With transition-state theory on r2SCAN+rVV10 (no better than guessing on published processes), we obtain for the initial uptake of bis(ethylcyclopentadienyl)ruthenium after the inhibitor (dimethylamino)trimethylsilane (100 Pa; a full layer wherever it stays) on bare Ru(0001) versus amorphous InGaZnO4 with 6.9 OH per nm² (precursor at 10 Pa) (remark: this method missed its lab check on sticking probabilities; first steps on ideal surfaces, not a film's selectivity; one patch of a glass that a learned potential made; the slab has a lower form; this approach missed its lab check on selectivity; uptake on InGaZnO4 may be too low; uptake on Ru(0001) is rough) a base-10 logarithm of the uptake rate on Ru(0001) relative to InGaZnO4 at 150 °C of 53.9, a base-10 logarithm of the uptake rate on Ru(0001) relative to InGaZnO4 at 250 °C of 43.5 and a base-10 logarithm of the uptake rate on Ru(0001) relative to InGaZnO4 at 350 °C of 36.4.